tetragonal zinc indium aluminum selenide (ZnInAlSe4) [I-4], (1 0 0) facet by DFT (r2SCAN) → surface formation energy 0.50 J m-2
trigonal GaGeO3 (2-1-11) [P-31m] by DFT (r2SCAN) (remark: perhaps lowered by a distortion) → surface formation energy 1.20 J m-2
monoclinic thallium mercury telluride (Tl5Hg2Te5) [C2/m], (1 1 -1) facet by r2SCAN+rVV10 → surface formation energy 0.31 J m-2
monoclinic Cr-Rh compound Cr3Rh7 (1 1 1) [C2/m] by DFT (r2SCAN) → surface formation energy 2.52 J m-2
ThNbSi3 [P63/mmc], (10-13) surface by DFT (r2SCAN) → surface formation energy 1.62 J m-2
monoclinic double perovskite Sr2MnTeO6 (1 1 -3) by DFT (r2SCAN) → surface formation energy 0.85 J m-2
tetragonal Ta-Pt-Be compound Ta2PtBe2 (3 1 0) [P4/mbm] by DFT (r2SCAN) → surface formation energy 3.22 J m-2
MgMnSiO4 [Imma], (110) surface by DFT (r2SCAN) (remark: may be polar) → surface formation energy 0.71 J m-2
Ta12MoO33 [C2], (110) surface by r2SCAN+rVV10 → surface formation energy 1.22 J m-2
tetragonal dysprosium rhodium silicide (DyRh2Si2) [P4/nmm], (1 1 2) facet by DFT (r2SCAN) → surface formation energy 1.56 J m-2
monoclinic PbCu2CdTe3S (1 1 0) [Cm] by r2SCAN+rVV10 → surface formation energy 0.41 J m-2
orthorhombic hafnium copper germanide (Hf2CuGe4) [Cmcm], (0 4 1) facet by r2SCAN+rVV10 → surface formation energy 1.68 J m-2
monoclinic Bi3Se2S2 (1 0 0) [C2/m] by r2SCAN+rVV10 → surface formation energy 0.26 J m-2
orthorhombic strontium gallium oxide (Sr3Ga4O9) [Cmm2], (0 1 0) facet by DFT (r2SCAN) → surface formation energy 1.37 J m-2
cubic Cu-Ti-Al compound Cu2TiAl (1 0 0) [Fm-3m] by DFT (r2SCAN) → surface formation energy 2.14 J m-2
rhombohedral Y-Fe-Co compound Y2Fe12Co5 (0001) [R-3m] by DFT (r2SCAN) → surface formation energy 2.22 J m-2
monoclinic mercury zinc telluride (HgZn2Te3) [Cc], (3 3 -1) facet by r2SCAN+rVV10 → surface formation energy 0.37 J m-2
orthorhombic Ca2BiO2(AsO4) [Cmc21], (0 1 0) facet by DFT (r2SCAN) → surface formation energy 0.62 J m-2
monoclinic AgGaTeSe (2 0 -1) [Cc] by r2SCAN+rVV10 → surface formation energy 0.43 J m-2
CsLiCrO4 [F-43m], (210) surface, no spin by DFT (r2SCAN) → surface formation energy 0.43 J m-2
orthorhombic Sc-Mg-In compound Sc3MgIn (1 0 0) [Cmcm] by DFT (r2SCAN) → surface formation energy 1.19 J m-2
orthorhombic Ba-Ag-Zn compound BaAg2Zn3 (1 0 0) [Cmcm] by DFT (r2SCAN) → surface formation energy 0.77 J m-2
olivine-type LiMnAsO4 (2 0 1) by r2SCAN+U (remark: may be polar) → surface formation energy 0.75 J m-2
hexagonal zinc titanium oxide (Zn2Ti3O8) [P63mc], (10-10) facet by DFT (r2SCAN) → surface formation energy 1.16 J m-2